Calculated properties

Q: What does HSE06 give for Pb2NiWO6 (space group Fm-3m, cubic) (-1% uniaxial strain along [001])?
A: The theoretical energy band gap is 3.47 eV.

Task: estimate the HSEsol result for CdGa2SnO6 (space group P-6m2, hexagonal).
Answer: theoretical energy band gap 0.00 eV

Task: estimate the GW (G0W0@PBEsol) result for half-Heusler YNiBi.
Answer: theoretical energy band gap 0.65 eV

Q: What does r²SCAN give for AgHgO (space group P4/mmm, tetragonal) (at 2.5 GPa)?
A: The theoretical energy band gap is 0.00 eV.

In experiments on unstrained GaAs (F-43m), the band gap is 1.43 eV (bulk).
Task: estimate the PW91 result for wurtzite GaAs (space group P63mc) (+0.75% uniaxial strain along [0001]) (remark: doubtful: the gap is so narrow that the bands may be crossed or inverted).
Answer: theoretical energy band gap 0.10 eV

Q: What does GFN1-xTB (tight binding) give for NbWMo2S8 (space group Pmm2, orthorhombic) (-3% uniaxial strain along [100], other dimensions held)?
A: The theoretical energy band gap is 0.00 eV.

Q: What does r²SCAN give for CuO (space group P6_3mc, hexagonal)?
A: The theoretical energy band gap is 0.00 eV.

Q: What does LDA give for HfSSe (space group P3m1)?
A: The theoretical energy band gap is 0.42 eV.